DFT results

With r2SCAN, we obtain for Mn₃Pd₅ (Cmmm) a specific surface energy of the easiest face in its most favourable termination of 1.56 J m⁻² and an electron work function for the energetically most favorable surface orientation and termination of 4.57 eV.
With MS2, we obtain for Hᵢ in BaPdSi (P2₁3) (remark: in a cell of 12 atoms) a H–host binding energy for a single guest atom of 0.20 eV and a relaxation volume of one H interstitial of 2.9 Å^3.
With r2SCAN, we obtain for the (110) LaCu₃Fe₄O₁₂ surface (Im3̄) a surface energy γ of 1.1 J m⁻².
Calculations on the (101̄1) Pd₄Sb₃Te₅ surface (R3) with r2SCAN+rVV10 yield a surface energy γ of 0.6 J m⁻².
With r2SCAN, we obtain for Pr₂NiRu (P2₁/m) a shear modulus of 20 GPa and a Young's modulus of 55 GPa.
With r2SCAN, we obtain for Sr₅CaO₆ (C2/m) an E_form of -3.0 eV atom⁻¹.
Calculations on Dion–Jacobson CsBa₂Ta₃O₁₀ with r2SCAN yield an E_form of -3.2 eV atom⁻¹.
Calculations on Sr16Ge16O47S (I4/mmm) with r2SCANh yield a calculated Eg of 1.2 eV.